Simulation summary

compound; space group; case; theory; remark; result
Ba2Cl2MgS2; No. 139; -; PET-OMAD-S (machine-learned potential); -; energy of formation -2.1 eV/atom
ordered CdS0.4Te0.6; No. 44; -; PET-OMat-S+D3(BJ) (machine-learned potential); -; energy of formation -0.5 eV/atom
LuInC3N6; R3c; -; PBEsol; -; "longitudinal speed of sound in a polycrystal 5.236 km/s; transverse speed of sound in a polycrystal 2.536 km/s; elastic Debye temperature 346.8 K"
Pd4S; P-421c; +2.4% uniaxial strain along [100]; PBEsol; -; volume 15 Å³/atom
Au2SnSr; No. 166; -; PBEsol; -; phonon-limited resistivity at 300 K 30 μΩ cm
CdHg2Te3; No. 119; -; SOGGA; -; volume 34 Å³/atom
ordered Hg0.5Zn0.5SnTe2; No. 12; -; PBEsol; -; volume 28 Å³/atom
AgBa2Cu; No. 160; -; TPSS; doubtful: it includes the strain energy of another functional's geometry; energy of formation -0.1 eV/atom
Zr2AgSi; P4/mmm; -; HISS; -; calculated band gap 0.0 eV
BiGa2S4Sb; No. 3; -; HSEsol; -; volume 21 Å³/atom
BaBr6CsSb; No. 149; -; r2SCAN; without LO-TO splitting; top optical phonon 156 cm-1
K2RhO2F; P-3m1; -; PET-OMat-S (machine-learned potential); -; bulk modulus 82 GPa
ordered In0.5Al1.5NAs; No. 156; under biaxial strain of +1% in the (11-20) plane; vdW-DF2; -; "density of states within about 0.2 eV of the Fermi level 0.093 states/eV per atom; energy relative to the unstrained cell 1.345 meV/atom; mean in-plane stress, positive in tension 1.141 GPa"
Mg6SiAl; P4/mmm; -; optB88-vdW; doubtful: the k-mesh, or the interpolation on it, may be too coarse; density of states within about 0.2 eV of the Fermi level 0.411 states/eV per atom
ordered ZnSe0.6Te0.4; No. 44; -; SevenNet-0+D3(BJ) (machine-learned potential); -; energy of formation -0.6 eV/atom
MgO4PtZn; No. 74; -; PBEsol; -; volume 11 Å³/atom
Mg2ZnSTe2; Imm2; -; r2SCAN; doubtful; hole mass (harmonic mean over directions) 0.441 m_e
ordered GaSbTe0.5S1.5Se; No. 1; same cell size and shape as Ga2Al2TeS3Se2; HISS; -; calculated band gap 0.9 eV
calcium pyrovanadate (Ca2V2O7); No. 2; +1.5% [010] uniaxial strain; r2SCAN+D3(BJ); -; "mean electronic relative permittivity 3.752; long-wavelength refractive index (mean over directions) 1.937"
C3HfNbW; No. 156; -; HISS+SOC; -; density of states within about 0.2 eV of the Fermi level 0.309 states/eV per atom
Rh6TaW; No. 187; -; MACE-MPA-0 (machine-learned potential); -; energy of formation -0.4 eV/atom
BLaRh2Zn2; No. 123; -; PBEsol; -; phonon-limited resistivity at 300 K 20 μΩ cm
tetragonal barium tungstate; -; -; vdW-DF3-opt2; -; volume 17 Å³/atom
Cu2IrZn; No. 123; -; PET-OMAD-S (machine-learned potential); -; volume 12 Å³/atom